An Y atom occupying a Zr lattice site paired with a P atom occupying a Si lattice site in zircon (ZrSiO4) (charge +1, spin 1/2, about Cs symmetry, nucleus: Y with 8 O at 2.20 to 2.50 Å, part of the defect, 2.5 Å from the atom with the most spin) was studied in HSE06 (remark: the isotropic part lacks core polarization), where its principal ⁸⁹Y hyperfine value (smallest in size) equals 2.44 MHz, its principal ⁸⁹Y hyperfine value (middle in size) equals 2.52 MHz and its principal ⁸⁹Y hyperfine value (largest in size) equals 2.59 MHz.
Within HSE06, a Sc atom occupying an Y lattice site in cubic Y2O3 (charge +1, spin 1/2, on the Y site with 6 O at a mean 2.28 Å, about C1 symmetry, nucleus: Y with 6 O at 2.22 to 2.34 Å, 2.34 Å from the atom with the most spin) (remark: the isotropic part lacks core polarization) is found to have a principal ⁸⁹Y hyperfine value (smallest in size) of 6.83 MHz, a principal ⁸⁹Y hyperfine value (middle in size) of 7.38 MHz and a principal ⁸⁹Y hyperfine value (largest in size) of 7.79 MHz.
An Y atom occupying a Zr lattice site paired with an Al atom occupying a Zr lattice site in baddeleyite (ZrO2) (charge -1, spin 1/2, about C1 symmetry, nucleus: Y with 7 O at 2.16 to 2.57 Å, part of the defect, 2.57 Å from the atom with the most spin) was studied in HSE06 (remark: this charge is never the stable one; the isotropic part lacks core polarization), where its principal ⁸⁹Y hyperfine value (smallest in size) equals -6.09 MHz, its principal ⁸⁹Y hyperfine value (middle in size) equals -6.12 MHz and its principal ⁸⁹Y hyperfine value (largest in size) equals -11.6 MHz.
An Y atom occupying a La lattice site paired with a N atom occupying an O lattice site in hexagonal La2O3 (charge 0, spin 1/2, on the O site with 6 La at a mean 2.73 Å, about Cs symmetry, nucleus: Y with 6 O at 2.24 to 2.73 Å and 1 N at 2.69 Å, part of the defect, 2.69 Å from the atom with the most spin) was studied in HSE06 (remark: the isotropic part lacks core polarization), where its principal ⁸⁹Y hyperfine value (smallest in size) equals 2.86 MHz, its principal ⁸⁹Y hyperfine value (middle in size) equals 4.22 MHz and its principal ⁸⁹Y hyperfine value (largest in size) equals 4.66 MHz.
Interstitial H paired with an Y atom occupying a Hf lattice site in HfO2 (Pca21, no. 29) (charge -1, spin 1/2, about C1 symmetry, nucleus: Y with 7 O at 2.19 to 2.36 Å and 1 H at 2.39 Å, part of the defect, 2.39 Å from the atom with the most spin) was studied in HSE06 (remark: this charge is never the stable one; the electron may be partly the host's own; the isotropic part lacks core polarization), where its principal ⁸⁹Y hyperfine value (smallest in size) equals 4.83 MHz, its principal ⁸⁹Y hyperfine value (middle in size) equals 4.94 MHz and its principal ⁸⁹Y hyperfine value (largest in size) equals 5.16 MHz.